Simulation summary

formula & space group & theory & computed largest gap near EF [eV] & computed energy gap between occupied and unoccupied states [eV] \\
\hline
rhombohedral PbBi2SnO6 & No. 148 & PBEsol & 1.590 & 1.590 \\